[MACE-MPA-0 (machine-learned potential)] CaYAgS₃ [P2₁/m] (remark: without LO-TO splitting): ω_max(Γ) = 288 1/cm
[MACE-MPA-0 (machine-learned potential)] BaIrSbO6 [P312] (remark: without LO-TO splitting): ω_max(Γ) = 608 1/cm
[DFT-PBEsol] Y₂ZnIn [P4/mmm] (remark: without LO-TO splitting): ω_max(Γ) = 156 1/cm
[DFT-PBEsol] AuCuIn₄ [P4/mmm] (remark: without LO-TO splitting): ω_max(Γ) = 165 1/cm
[optB86b-vdW] La₂PbI₂ [P3̄m1] (remark: without LO-TO splitting): ω_max(Γ) = 144 1/cm
[PET-OMAD-S (machine-learned potential)] Mg3RhCu2 [P4/mmm] (remark: without LO-TO splitting): ω_max(Γ) = 317 1/cm
[DFT-PBEsol] ζ-Ti₄N₃ (remark: without LO-TO splitting): ω_max(Γ) = 615 1/cm
[PET-OMAD-S (machine-learned potential)] TiPd₇ [I4/mmm] (remark: without LO-TO splitting): ω_max(Γ) = 235 1/cm